Relaxed structures from a DFT study of Br on S's site in Ge4SeS3 (P-1)

They can include metastable forms and reference structures, such as a clean host or a free molecule. Learned potentials proposed many of the starting structures, and made any amorphous part.

A periodic cell (BrGe32S23Se8, charge +1), relaxed in r2SCAN+rVV10:
64
Lattice="2.3529 -11.3034 -0.0003 -11.5463 -0.0593 -0.0006 -3.515 2.8268 -10.6645" pbc="T T T"
Ge -12.555 -7.442 -9.469
Ge -6.881 -7.402 -9.431
Ge -10.296 -4.621 -9.377
Ge -4.549 -4.583 -9.35
Ge -8.041 -1.792 -9.437
Ge -2.24 -1.766 -9.436
Ge -11.452 1.005 -9.386
Ge -5.702 0.97 -9.416
S -3.428 -7.854 -9.171
S -9.227 -7.864 -9.11
S -12.684 -5.035 -9.087
S -6.931 -4.993 -9.077
S -10.412 -2.209 -9.094
S -4.631 -2.186 -9.099
S -13.845 0.595 -9.105
S -8.091 0.628 -9.09
S -5.167 0.656 -7.06
Se -6.366 -7.786 -6.959
Se -0.59 -7.768 -6.973
S -9.78 -5.035 -7.017
S -4.004 -4.997 -7.018
S -10.933 0.616 -7.018
Se -7.54 -2.133 -6.94
Se -1.76 -2.116 -6.933
Ge -2.789 1.011 -6.756
Ge -9.632 -7.435 -6.729
Ge -3.884 -7.376 -6.735
Ge -7.413 -4.656 -6.699
Ge -1.613 -4.635 -6.72
Ge -10.789 -1.789 -6.716
Ge -5.032 -1.741 -6.72
Ge -8.563 0.983 -6.729
Ge -4.44 -9.538 -3.96
Ge -7.71 -6.79 -3.972
Ge -11.07 -3.895 -3.97
Ge -5.315 -3.842 -3.989
Ge -8.884 -1.155 -3.958
Ge -3.05 -1.112 -3.963
Ge -9.888 -9.581 -3.947
Ge -1.957 -6.507 -3.95
Se -5.198 -6.37 -3.775
S -7.503 -9.203 -3.661
Br -1.81 -9.136 -3.709
Se -10.988 -6.418 -3.738
S -8.7 -3.548 -3.668
S -2.923 -3.517 -3.671
Se -12.1 -0.789 -3.741
Se -6.386 -0.706 -3.744
S -4.639 -9.154 -1.598
S -8.085 -6.36 -1.603
S -2.329 -6.314 -1.588
S -5.79 -3.517 -1.618
S -0.013 -3.502 -1.596
S -9.246 -0.719 -1.58
S 1.263 -9.165 -1.542
S -3.44 -0.775 -1.549
Ge -7.022 -9.6 -1.274
Ge -4.721 -6.722 -1.272
Ge -8.179 -3.936 -1.314
Ge -2.406 -3.885 -1.288
Ge -10.449 -6.805 -1.232
Ge -11.611 -1.154 -1.239
Ge -5.841 -1.107 -1.241
Ge -0.956 -9.788 -0.718

A periodic cell (BrGe32S23Se8, charge -1), relaxed in r2SCAN+rVV10:
64
Lattice="2.3529 -11.3034 -0.0003 -11.5463 -0.0593 -0.0006 -3.515 2.8268 -10.6645" pbc="T T T"
Ge -12.548 -7.464 -9.494
Ge -6.799 -7.44 -9.367
Ge -13.758 -1.827 -9.424
Ge -8.008 -1.778 -9.42
Ge -11.424 1.026 -9.396
Ge -5.663 1.019 -9.428
Ge -10.25 -4.647 -9.346
Ge -4.469 -4.643 -9.283
S -3.403 -7.834 -9.197
S -9.171 -7.859 -9.099
S -12.643 -5.04 -9.096
S -6.861 -5.017 -9.051
S -10.381 -2.216 -9.092
S -4.594 -2.221 -9.093
S -13.822 0.599 -9.103
S -8.06 0.642 -9.081
S -5.159 0.649 -7.062
Se -0.578 -7.78 -6.984
S -9.739 -5.065 -6.971
S -10.925 0.619 -7.026
Se -6.33 -7.791 -6.886
S -3.935 -5.048 -6.931
Se -7.513 -2.147 -6.922
Se -1.735 -2.127 -6.915
Ge -9.567 -7.478 -6.683
Ge -7.369 -4.686 -6.672
Ge -1.546 -4.664 -6.708
Ge -10.765 -1.784 -6.722
Ge -4.998 -1.749 -6.726
Ge -8.535 0.975 -6.698
Ge -2.761 0.992 -6.739
Ge -3.761 -7.44 -6.582
Ge -9.953 -9.504 -3.989
Ge -4.415 -9.446 -4.017
Ge -7.806 -6.707 -3.999
Ge -2.025 -6.344 -4.045
Ge -11.125 -3.881 -3.975
Ge -5.391 -3.787 -3.976
Ge -8.907 -1.105 -3.949
Ge -3.109 -1.065 -3.941
Se -10.988 -6.399 -3.757
Se -5.258 -6.323 -3.767
Se -12.136 -0.75 -3.788
Se -6.404 -0.662 -3.767
S -7.538 -9.138 -3.72
Br -1.743 -9.132 -3.736
S -8.73 -3.513 -3.676
S -2.979 -3.503 -3.683
S 1.238 -9.158 -1.556
S -4.658 -9.125 -1.641
S -8.153 -6.341 -1.596
S -2.382 -6.311 -1.65
S -5.852 -3.497 -1.604
S -0.07 -3.497 -1.603
S -9.284 -0.68 -1.586
S -3.447 -0.803 -1.535
Ge -7.057 -9.527 -1.344
Ge -4.769 -6.706 -1.282
Ge -8.256 -3.928 -1.324
Ge -2.478 -3.906 -1.305
Ge -11.663 -1.132 -1.286
Ge -5.866 -1.078 -1.264
Ge 1.017 -6.735 -1.247
Ge -0.998 -9.768 -0.811

A periodic cell (BrGe32S23Se8, atomic moments summing to 0.5 μB), relaxed in r2SCAN+rVV10:
64
Lattice="2.3529 -11.3034 -0.0003 -11.5463 -0.0593 -0.0006 -3.515 2.8268 -10.6645" pbc="T T T"
Ge -12.562 -7.453 -9.488
Ge -6.856 -7.42 -9.409
Ge -10.287 -4.634 -9.363
Ge -8.027 -1.781 -9.434
Ge -2.231 -1.762 -9.436
Ge -11.443 1.02 -9.399
Ge -5.685 1.001 -9.424
Ge -4.526 -4.607 -9.33
S -3.425 -7.84 -9.178
S -9.213 -7.86 -9.107
S -12.675 -5.038 -9.088
S -6.911 -5.003 -9.071
S -10.399 -2.211 -9.099
S -4.619 -2.196 -9.105
S -13.84 0.6 -9.108
S -8.078 0.636 -9.092
S -5.169 0.655 -7.064
Se -0.586 -7.772 -6.984
S -9.765 -5.046 -6.994
S -3.984 -5.017 -6.984
S -10.936 0.62 -7.03
Se -6.357 -7.789 -6.931
Se -7.534 -2.139 -6.933
Se -1.756 -2.119 -6.926
Ge -9.61 -7.453 -6.702
Ge -3.841 -7.402 -6.671
Ge -7.398 -4.668 -6.688
Ge -1.597 -4.646 -6.715
Ge -10.785 -1.783 -6.725
Ge -5.024 -1.741 -6.728
Ge -8.557 0.98 -6.717
Ge -2.78 1.006 -6.749
Ge -9.922 -9.54 -3.972
Ge -4.416 -9.509 -4
Ge -7.751 -6.753 -3.991
Ge -1.984 -6.434 -4.002
Ge -11.082 -3.881 -3.977
Ge -5.332 -3.833 -3.986
Ge -8.88 -1.142 -3.959
Ge -3.061 -1.105 -3.956
Se -10.986 -6.402 -3.751
Se -5.217 -6.363 -3.772
Se -12.108 -0.765 -3.768
Se -6.383 -0.696 -3.764
S -7.526 -9.172 -3.698
Br -1.778 -9.132 -3.728
S -8.701 -3.54 -3.671
S -2.931 -3.526 -3.673
S -4.641 -9.152 -1.625
S 1.245 -9.158 -1.55
S -8.116 -6.357 -1.603
S -2.343 -6.325 -1.617
S -5.808 -3.518 -1.615
S -0.025 -3.504 -1.6
S -9.257 -0.702 -1.588
S -3.438 -0.792 -1.548
Ge -7.031 -9.568 -1.314
Ge -4.734 -6.728 -1.272
Ge -8.205 -3.943 -1.314
Ge -2.424 -3.91 -1.286
Ge -11.626 -1.148 -1.264
Ge -5.845 -1.105 -1.256
Ge 1.056 -6.737 -1.24
Ge -0.983 -9.776 -0.778

A periodic cell (BrGe32S23Se8, charge +1), relaxed in r2SCAN+rVV10:
64
Lattice="2.3529 -11.3034 -0.0003 -11.5463 -0.0593 -0.0006 -3.515 2.8268 -10.6645" pbc="T T T"
Ge -6.852 -7.423 -9.456
Ge -2.304 -1.719 -9.45
Ge -1.052 -7.634 -9.423
Ge -7.977 -1.761 -9.41
Ge -11.483 1.001 -9.382
Ge -5.713 1.016 -9.35
Ge -10.028 -4.631 -9.343
Ge -4.537 -4.569 -9.349
S -9.218 -7.884 -9.104
S -3.424 -7.867 -9.086
Br -12.66 -5.044 -9.077
S -6.934 -4.994 -9.07
S -10.335 -2.256 -9.096
S -4.666 -2.155 -9.09
S -13.891 0.639 -9.063
S -8.097 0.645 -9.075
Se -6.343 -7.798 -6.961
S -9.739 -5.063 -6.992
S -4.094 -4.979 -6.951
S -10.94 0.588 -7.028
S -5.184 0.657 -6.992
Se -0.574 -7.737 -6.928
Se -7.526 -2.141 -6.917
Se -1.781 -2.034 -6.922
Ge -9.588 -7.48 -6.727
Ge -3.843 -7.396 -6.702
Ge -7.367 -4.67 -6.671
Ge -10.791 -1.811 -6.718
Ge -5.024 -1.737 -6.705
Ge -8.572 0.981 -6.707
Ge -2.81 1.03 -6.662
Ge -1.941 -4.404 -6.027
Ge -9.889 -9.559 -4.001
Ge -4.149 -9.509 -3.986
Ge -7.686 -6.799 -3.993
Ge -11.057 -3.905 -3.964
Ge -5.396 -3.875 -4.009
Ge -8.865 -1.125 -3.986
Ge -3.088 -1.025 -4.013
Ge -1.909 -6.76 -3.94
Se -10.948 -6.427 -3.775
Se -5.181 -6.388 -3.757
S -2.97 -3.476 -3.767
Se -12.121 -0.779 -3.757
Se -6.356 -0.729 -3.753
S -7.518 -9.195 -3.691
S -1.768 -9.14 -3.68
S -8.7 -3.536 -3.683
S -4.616 -9.161 -1.614
S 1.173 -9.155 -1.635
S -8.074 -6.367 -1.624
S -2.3 -6.314 -1.584
S -5.782 -3.522 -1.635
S -0.011 -3.512 -1.603
S -9.257 -0.706 -1.613
S -3.477 -0.673 -1.631
Ge -7.012 -9.58 -1.331
Ge -1.208 -9.561 -1.32
Ge -10.447 -6.798 -1.302
Ge -4.692 -6.747 -1.272
Ge -8.171 -3.951 -1.32
Ge -2.384 -3.911 -1.319
Ge -11.623 -1.139 -1.274
Ge -5.852 -1.102 -1.269

A periodic cell (BrGe32S23Se8, charge -1), relaxed in r2SCAN+rVV10:
64
Lattice="2.3529 -11.3034 -0.0003 -11.5463 -0.0593 -0.0006 -3.515 2.8268 -10.6645" pbc="T T T"
Ge -1.033 -7.628 -9.464
Ge -6.796 -7.441 -9.47
Ge -9.946 -4.665 -9.375
Ge -4.486 -4.638 -9.368
Ge -7.959 -1.823 -9.394
Ge -2.255 -1.748 -9.45
Ge -11.464 1.013 -9.394
Ge -5.692 1.011 -9.349
S -9.187 -7.877 -9.113
S -3.397 -7.885 -9.09
Br -12.7 -5.035 -9.089
S -6.897 -5.021 -9.074
S -10.318 -2.272 -9.104
S -4.621 -2.194 -9.119
S -13.879 0.636 -9.087
S -8.08 0.617 -9.082
Se -6.344 -7.82 -6.97
Se -0.572 -7.765 -6.96
S -9.727 -5.077 -7.007
S -10.931 0.566 -7.032
S -5.163 0.617 -6.99
S -4.09 -5.008 -6.925
Se -7.5 -2.191 -6.887
Se -1.763 -2.087 -6.89
Ge -9.571 -7.481 -6.712
Ge -3.821 -7.402 -6.655
Ge -10.784 -1.847 -6.731
Ge -4.995 -1.795 -6.735
Ge -8.564 0.959 -6.723
Ge -2.79 1.009 -6.687
Ge -7.319 -4.742 -6.647
Ge -1.839 -4.509 -6.104
Ge -9.93 -9.526 -3.979
Ge -4.178 -9.493 -3.97
Ge -7.724 -6.743 -4.007
Ge -11.093 -3.867 -3.994
Ge -5.385 -3.872 -4.037
Ge -8.877 -1.137 -3.966
Ge -3.096 -1.076 -3.998
Ge -1.938 -6.708 -3.935
Se -10.945 -6.402 -3.799
Se -5.183 -6.382 -3.785
S -2.938 -3.517 -3.752
S -7.564 -9.155 -3.72
S -1.8 -9.11 -3.725
S -8.696 -3.538 -3.672
Se -12.138 -0.762 -3.741
Se -6.371 -0.724 -3.736
S -4.645 -9.156 -1.6
S 1.129 -9.13 -1.617
S -8.097 -6.376 -1.608
S -5.805 -3.547 -1.627
S -0.036 -3.526 -1.596
S -9.283 -0.704 -1.593
S -3.499 -0.682 -1.62
S -2.318 -6.349 -1.54
Ge -7.051 -9.552 -1.34
Ge -1.26 -9.538 -1.345
Ge -10.508 -6.741 -1.293
Ge -4.732 -6.713 -1.252
Ge -8.204 -3.965 -1.3
Ge -2.425 -3.93 -1.299
Ge -11.653 -1.161 -1.257
Ge -5.873 -1.14 -1.254

A periodic cell (BrGe32S23Se8, charge +1), relaxed in r2SCAN+rVV10:
64
Lattice="2.3529 -11.3034 -0.0003 -11.5463 -0.0593 -0.0006 -3.515 2.8268 -10.6645" pbc="T T T"
Ge -1.122 -7.383 -9.466
Ge -6.869 -7.408 -9.419
Ge -8.022 -1.787 -9.394
Ge -2.277 -1.75 -9.406
Ge -10.286 -4.649 -9.327
Ge -4.543 -4.595 -9.32
Ge -11.476 1.008 -9.341
Ge -5.71 1.039 -9.34
S -9.237 -7.871 -9.05
S -3.473 -7.827 -9.101
S -12.7 -5.045 -9.077
S -10.399 -2.233 -9.061
S -6.932 -4.997 -9.037
S -4.645 -2.179 -9.043
S -13.868 0.605 -9.04
S -8.092 0.638 -9.048
S -9.779 -5.046 -6.977
S -4.012 -5.006 -6.984
S -10.942 0.6 -6.99
S -5.179 0.649 -6.993
Se -6.369 -7.797 -6.919
Se -0.563 -7.796 -6.895
Se -7.544 -2.137 -6.899
Se -1.751 -2.126 -6.91
Ge -9.574 -7.44 -6.679
Ge -3.875 -7.411 -6.744
Ge -7.405 -4.657 -6.665
Ge -1.641 -4.631 -6.716
Ge -10.781 -1.804 -6.689
Ge -5.039 -1.757 -6.68
Ge -8.572 0.975 -6.676
Ge -2.803 0.965 -6.674
Ge -1.647 -6.968 -4.511
Ge -9.887 -9.55 -3.978
Ge -4.116 -9.513 -3.971
Ge -7.662 -6.791 -4.016
Ge -11.11 -3.898 -3.954
Ge -5.353 -3.841 -3.959
Ge -3.095 -1.066 -3.997
Ge -8.866 -1.124 -3.949
Se -12.121 -0.764 -3.758
S -7.515 -9.195 -3.687
S -1.712 -9.244 -3.699
Se -10.869 -6.421 -3.725
Se -5.157 -6.374 -3.747
S -2.965 -3.478 -3.685
Se -6.354 -0.726 -3.714
S -8.744 -3.525 -3.635
S 1.21 -9.172 -1.578
S -4.66 -9.145 -1.593
S -8.029 -6.367 -1.607
Br -2.325 -6.289 -1.565
S -5.807 -3.511 -1.584
S -0.084 -3.433 -1.583
S -9.253 -0.704 -1.581
S -3.456 -0.704 -1.587
Ge -7.038 -9.599 -1.326
Ge -1.178 -9.576 -1.302
Ge -4.941 -6.774 -1.259
Ge -8.188 -3.942 -1.281
Ge -2.479 -3.615 -1.326
Ge -11.628 -1.083 -1.261
Ge -10.397 -6.822 -1.208
Ge -5.851 -1.098 -1.221

A periodic cell (BrGe32S23Se8, charge -1), relaxed in r2SCAN+rVV10 with forces of up to 0.12 eV/Å left:
64
Lattice="2.3529 -11.3034 -0.0003 -11.5463 -0.0593 -0.0006 -3.515 2.8268 -10.6645" pbc="T T T"
Ge -1.058 -7.425 -9.455
Ge -6.831 -7.438 -9.434
Ge -10.225 -4.656 -9.43
Ge -2.269 -1.778 -9.449
Ge -11.448 0.968 -9.359
Ge -5.681 0.97 -9.406
Ge -4.466 -4.679 -9.326
Ge -8.049 -1.784 -9.28
S -9.199 -7.909 -9.063
S -3.427 -7.888 -9.102
S -12.648 -5.065 -9.096
S -6.869 -5.032 -9.055
S -4.625 -2.241 -9.059
S -13.843 0.585 -9.053
S -10.394 -2.231 -9.023
S -8.087 0.618 -9.015
S -9.73 -5.068 -7.022
S -3.946 -5.049 -6.978
S -10.925 0.593 -6.985
S -5.125 0.604 -7.003
Se -6.32 -7.829 -6.914
Se -0.56 -7.799 -6.907
Se -7.5 -2.186 -6.861
Se -1.754 -2.156 -6.928
Ge -9.576 -7.452 -6.682
Ge -3.806 -7.467 -6.735
Ge -7.366 -4.732 -6.695
Ge -1.561 -4.676 -6.722
Ge -10.798 -1.816 -6.65
Ge -4.968 -1.782 -6.701
Ge -2.767 0.963 -6.671
Ge -8.546 0.959 -6.644
Ge -1.73 -6.893 -4.167
Ge -5.461 -3.797 -4.074
Ge -9.845 -9.582 -3.916
Ge -4.132 -9.465 -3.875
Ge -7.626 -6.794 -3.936
Ge -11.143 -3.91 -3.858
Ge -8.896 -1.118 -3.947
Ge -3.134 -1.053 -3.943
Se -10.83 -6.458 -3.777
Se -6.363 -0.727 -3.814
S -1.686 -9.248 -3.713
Se -5.142 -6.297 -3.718
S -8.738 -3.534 -3.729
S -3.1 -3.466 -3.678
Se -12.135 -0.822 -3.697
S -7.463 -9.201 -3.62
S -5.94 -3.4 -1.657
S 1.213 -9.186 -1.561
S -8.062 -6.303 -1.58
S -9.218 -0.744 -1.579
S -3.553 -0.663 -1.58
S -4.51 -9.293 -1.55
Br -2.021 -6.537 -1.525
S 0.073 -3.563 -1.528
Ge -8.39 -3.878 -1.361
Ge -6.823 -9.608 -1.272
Ge -1.212 -9.551 -1.323
Ge -3.241 -3.827 -1.33
Ge -5.979 -0.882 -1.31
Ge -10.41 -6.813 -1.25
Ge -4.735 -5.921 -1.235
Ge -11.587 -1.3 -1.219

A periodic cell (BrGe32S23Se8, charge -1), relaxed in r2SCAN+rVV10 with forces of up to 0.11 eV/Å left:
64
Lattice="2.3529 -11.3034 -0.0003 -11.5463 -0.0593 -0.0006 -3.515 2.8268 -10.6645" pbc="T T T"
Ge -1.176 -7.306 -9.644
Ge -6.861 -7.376 -9.467
Ge -10.255 -4.604 -9.427
Ge -2.261 -1.732 -9.427
Ge -5.698 1.011 -9.44
Ge -4.502 -4.607 -9.327
Ge -8.031 -1.739 -9.286
Ge -11.434 1.017 -9.335
S -9.221 -7.859 -9.072
S -3.489 -7.83 -9.145
S -12.712 -4.982 -9.122
S -6.909 -4.97 -9.049
S -10.393 -2.187 -9.019
S -4.622 -2.184 -9.042
S -13.835 0.633 -9.043
S -8.094 0.658 -9.017
S -9.756 -5.027 -7.022
S -3.975 -5.019 -6.981
S -10.931 0.627 -6.965
S -5.138 0.644 -7.029
Se -6.334 -7.772 -6.935
Se -0.565 -7.759 -6.935
Se -1.759 -2.113 -6.897
Ge -3.823 -7.433 -6.772
Se -7.517 -2.125 -6.845
Ge -9.579 -7.41 -6.692
Ge -7.391 -4.668 -6.683
Ge -1.601 -4.633 -6.744
Ge -4.986 -1.739 -6.683
Ge -2.786 1.004 -6.671
Ge -10.801 -1.785 -6.644
Ge -8.556 1.021 -6.647
Ge -1.582 -6.944 -4.502
Ge -5.412 -3.774 -4.065
Ge -7.641 -6.743 -3.978
Ge -8.853 -1.063 -3.95
Ge -9.837 -9.558 -3.877
Ge -4.093 -9.412 -3.9
Ge -11.113 -3.865 -3.865
Ge -3.097 -1.089 -3.907
Se -10.77 -6.416 -3.801
Se -6.332 -0.66 -3.783
S -1.657 -9.255 -3.748
Se -5.144 -6.284 -3.74
S -8.709 -3.476 -3.72
Se -12.105 -0.782 -3.687
S -7.468 -9.15 -3.632
S -3.064 -3.503 -3.634
S -5.906 -3.368 -1.651
S -4.515 -9.14 -1.569
S -8.042 -6.256 -1.608
S -9.183 -0.684 -1.581
S -3.508 -0.669 -1.557
S 1.205 -9.144 -1.509
Br -1.954 -6.495 -1.55
S 0.116 -3.511 -1.533
Ge -8.351 -3.842 -1.359
Ge -6.832 -9.548 -1.29
Ge -1.244 -9.529 -1.341
Ge -10.444 -6.74 -1.26
Ge -4.84 -6.173 -1.264
Ge -3.268 -4.071 -1.287
Ge -5.923 -0.94 -1.292
Ge -11.548 -1.256 -1.22

A periodic cell (BrGe72S53Se18, charge +1), relaxed in r2SCAN+rVV10:
144
Lattice="6.8548 8.5378 -10.6638 6.9353 8.5062 10.6651 10.3842 -8.4173 -10.6642" pbc="T T T"
Ge 14.53 1.196 -17.407
Ge 16.748 1.632 -15.241
Ge 14.265 -0.896 -14.646
Ge 13.062 4.768 -14.617
Ge 18.844 4.784 -14.632
Se 14.393 -3.417 -14.38
Se 13.241 2.232 -14.396
S 15.447 5.135 -14.335
S 21.208 5.154 -14.313
S 13.723 -0.574 -12.263
S 10.34 2.234 -12.261
S 12.582 5.072 -12.251
S 18.327 5.147 -12.256
S 11.476 -3.427 -12.246
Br 16.076 2.29 -12.242
Ge 11.336 -1.019 -11.978
Ge 10.196 4.66 -11.967
Ge 15.948 4.944 -11.975
Ge 13.476 1.787 -11.905
Ge 12.532 7.489 -11.904
Ge 18.323 7.568 -11.916
Ge 10.441 -7.288 -9.449
Ge 12.829 -4.506 -9.357
Ge 9.301 -1.674 -9.42
Ge 15.081 -1.629 -9.412
Ge 8.125 3.987 -9.42
Ge 13.909 4.01 -9.398
Ge 19.667 4.04 -9.412
Ge 22.013 6.848 -9.364
Ge 11.641 1.148 -9.336
Ge 17.417 1.179 -9.311
Ge 10.464 6.803 -9.346
Ge 16.235 6.841 -9.341
S 10.418 -4.899 -9.074
S 12.707 -2.086 -9.072
S 9.258 0.742 -9.07
S 15.023 0.783 -9.053
S 11.529 3.566 -9.065
S 17.296 3.604 -9.058
S 8.073 6.409 -9.052
S 13.851 6.431 -9.063
S 19.626 6.458 -9.071
S 10.338 9.224 -9.053
S 16.127 9.258 -9.074
S 21.886 9.289 -9.088
S 7.548 -4.944 -7.008
S 6.381 0.706 -7.005
S 12.157 0.72 -6.992
S 5.207 6.34 -7.003
S 10.983 6.382 -6.993
S 16.762 6.417 -6.997
Se 9.791 -2.071 -6.923
Se 15.564 -2.025 -6.927
Se 8.612 3.583 -6.931
Se 14.384 3.625 -6.918
Se 20.157 3.647 -6.929
Se 7.477 9.201 -6.902
Se 13.213 9.277 -6.932
Se 18.983 9.301 -6.922
Ge 9.913 -4.58 -6.726
Ge 6.515 -1.693 -6.703
Ge 12.309 -1.684 -6.702
Ge 8.751 1.059 -6.701
Ge 14.531 1.094 -6.688
Ge 5.342 3.934 -6.711
Ge 11.121 3.977 -6.697
Ge 16.895 4.01 -6.695
Ge 7.581 6.633 -6.681
Ge 13.357 6.747 -6.695
Ge 19.135 6.765 -6.701
Ge 10.015 9.648 -6.68
Ge 15.715 9.674 -6.704
Ge 8.462 -0.997 -3.981
Ge 14.233 -0.982 -3.955
Ge 5.058 1.87 -3.952
Ge 10.829 1.91 -3.963
Ge 16.604 1.926 -3.953
Ge 7.289 4.616 -3.956
Ge 13.054 4.665 -3.955
Ge 9.664 7.54 -3.959
Ge 15.413 7.576 -3.965
Ge 11.899 10.309 -3.964
Ge 17.663 10.328 -3.983
Ge 14.245 13.227 -3.953
Ge 18.828 4.685 -3.949
Se 8.695 10.671 -3.76
Se 5.2 -0.658 -3.727
Se 10.974 -0.616 -3.743
S 13.2 2.265 -3.664
S 18.977 2.282 -3.658
Se 9.795 5.016 -3.734
Se 15.561 5.048 -3.736
S 6.279 7.783 -3.729
S 12.031 7.907 -3.665
S 17.788 7.924 -3.673
Se 14.411 10.701 -3.723
S 16.616 13.589 -3.66
S 7.431 2.212 -3.647
S 2.287 -0.649 -1.586
S 8.065 -0.631 -1.591
S 13.838 -0.569 -1.585
S 4.554 2.18 -1.579
S 10.339 2.214 -1.586
S 16.105 2.243 -1.58
S 6.885 5.025 -1.582
S 12.649 5.07 -1.583
S 9.18 7.842 -1.589
S 14.932 7.887 -1.589
S 11.487 10.717 -1.587
S 13.744 13.549 -1.581
Ge 2.17 1.773 -1.307
Ge 7.96 1.804 -1.291
Ge 13.713 1.85 -1.307
Ge 6.794 7.444 -1.326
Ge 12.54 7.49 -1.301
Ge 11.359 13.14 -1.293
Ge 13.698 15.962 -1.251
Ge 4.504 4.594 -1.229
Ge 10.274 4.631 -1.24
Ge 16.033 4.659 -1.249
Ge 9.123 10.252 -1.235
Ge 14.89 10.295 -1.237
Ge 5.862 1.135 1.243
Ge 11.643 1.169 1.24
Ge 10.469 6.809 1.247
Ge 8.198 3.952 1.301
Ge 13.959 3.989 1.29
Ge 12.802 9.629 1.297
S 5.809 3.549 1.593
S 11.577 3.58 1.594
S 8.089 6.377 1.581
S 13.861 6.405 1.593
S 10.41 9.227 1.583
S 12.685 12.049 1.584
S 2.958 3.5 3.669
S 8.716 3.535 3.662
Se 10.946 6.421 3.737
S 7.551 9.177 3.693
Ge 5.332 3.87 3.966
Ge 11.086 3.896 3.967
Ge 7.69 6.769 3.956
Ge 9.927 9.537 3.96
Ge 9.626 7.453 6.71
Se 6.36 7.813 6.932

A periodic cell (BrGe72S53Se18, charge -1), relaxed in r2SCAN+rVV10:
144
Lattice="6.8548 8.5378 -10.6638 6.9353 8.5062 10.6651 10.3842 -8.4173 -10.6642" pbc="T T T"
Se 17.811 0.827 -17.563
Ge 14.524 1.201 -17.381
Ge 16.668 1.676 -14.861
Ge 12.969 4.81 -14.811
Ge 14.224 -0.902 -14.525
Ge 18.824 4.802 -14.515
Se 13.233 2.333 -14.387
S 21.236 5.149 -14.36
S 15.291 5.169 -14.337
S 11.483 -3.445 -12.251
S 12.44 5.192 -12.347
S 13.823 -0.659 -12.226
Br 16.36 2.016 -12.201
S 10.29 2.3 -12.242
S 18.409 5.057 -12.214
Ge 10.061 4.711 -11.995
Ge 15.21 4.77 -11.984
Ge 11.529 -0.982 -11.942
Ge 13.676 2.695 -11.906
Ge 18.294 7.373 -11.895
Ge 15.056 -1.599 -9.461
Ge 19.626 4.061 -9.471
Ge 10.457 -7.304 -9.414
Ge 12.813 -4.489 -9.373
Ge 9.31 -1.654 -9.439
Ge 11.674 1.173 -9.423
Ge 8.108 3.996 -9.426
Ge 16.217 6.815 -9.412
Ge 21.986 6.868 -9.375
Ge 17.419 1.171 -9.295
Ge 13.863 4.046 -9.266
Ge 10.45 6.813 -9.342
S 10.413 -4.897 -9.075
S 12.687 -2.072 -9.073
S 9.26 0.757 -9.103
S 17.265 3.597 -9.055
S 8.058 6.415 -9.069
S 19.603 6.473 -9.072
S 10.328 9.237 -9.067
S 16.104 9.259 -9.09
S 21.877 9.3 -9.079
S 15.023 0.806 -9.047
S 11.51 3.601 -9.038
S 13.813 6.449 -9.039
S 7.537 -4.929 -7.013
Se 15.554 -2.018 -6.951
S 6.391 0.71 -7.022
S 12.164 0.729 -7.015
Se 20.142 3.656 -6.96
S 5.189 6.361 -7.017
S 10.955 6.409 -6.98
S 16.756 6.408 -7.007
Se 9.776 -2.047 -6.93
Se 8.592 3.595 -6.938
Se 13.198 9.295 -6.935
Se 18.964 9.311 -6.924
Se 14.382 3.619 -6.845
Ge 9.914 -4.565 -6.715
Ge 6.514 -1.687 -6.729
Ge 12.293 -1.662 -6.692
Ge 8.771 1.061 -6.737
Ge 14.526 1.064 -6.685
Ge 5.322 3.961 -6.715
Ge 11.084 4.001 -6.675
Ge 16.914 4.021 -6.691
Ge 7.56 6.695 -6.696
Ge 13.335 6.777 -6.675
Ge 19.117 6.774 -6.69
Ge 9.952 9.657 -6.695
Ge 15.713 9.665 -6.726
Ge 8.404 -0.959 -3.964
Ge 14.213 -0.989 -3.958
Ge 5.003 1.921 -3.981
Ge 16.565 1.938 -3.957
Ge 7.253 4.639 -3.97
Ge 18.812 4.686 -3.952
Ge 11.888 10.326 -3.966
Ge 14.182 13.244 -3.968
Ge 10.796 1.874 -3.941
Ge 13.038 4.669 -3.94
Ge 9.639 7.557 -3.94
Ge 15.456 7.606 -3.94
Ge 17.675 10.355 -3.941
Se 5.144 -0.617 -3.781
Se 4.006 4.958 -3.786
Se 8.718 10.651 -3.783
Se 10.922 -0.655 -3.716
Se 16.72 -0.589 -3.747
S 7.385 2.237 -3.686
S 18.942 2.28 -3.681
Se 9.771 5.02 -3.743
Se 15.55 5.069 -3.716
S 6.294 7.747 -3.726
S 12.019 7.92 -3.67
Se 14.392 10.722 -3.744
S 16.556 13.617 -3.689
S 13.167 2.262 -3.649
S 17.825 7.962 -3.631
S 2.258 -0.633 -1.61
S 7.965 -0.562 -1.594
S 13.823 -0.581 -1.595
S 4.513 2.199 -1.61
S 10.289 2.221 -1.583
S 16.082 2.244 -1.582
S 6.851 5.005 -1.609
S 12.629 5.08 -1.58
S 9.167 7.852 -1.579
S 14.921 7.912 -1.584
S 11.498 10.743 -1.602
S 13.723 13.568 -1.595
Ge 5.577 -0.913 -1.294
Ge 2.139 1.795 -1.325
Ge 13.69 1.822 -1.299
Ge 7.889 1.856 -1.324
Ge 10.243 4.635 -1.253
Ge 4.452 4.652 -1.293
Ge 6.759 7.437 -1.33
Ge 12.528 7.509 -1.312
Ge 9.122 10.282 -1.265
Ge 14.855 10.328 -1.252
Ge 11.3 13.169 -1.337
Ge 13.666 15.971 -1.261
Ge 16.053 4.664 -1.239
Ge 5.851 1.151 1.24
Ge 11.623 1.152 1.23
Ge 10.458 6.812 1.234
Ge 8.189 3.95 1.29
Ge 13.959 3.989 1.286
Ge 12.8 9.638 1.287
S 5.798 3.557 1.584
S 11.572 3.577 1.574
S 8.084 6.372 1.59
S 13.854 6.411 1.575
S 10.414 9.225 1.586
S 12.676 12.058 1.583
S 2.939 3.514 3.653
S 8.71 3.53 3.65
Se 10.941 6.425 3.721
S 7.555 9.175 3.713
Ge 11.08 3.894 3.939
Ge 5.311 3.878 3.957
Ge 7.674 6.765 3.962
Ge 9.933 9.555 3.958
Ge 9.569 7.484 6.683
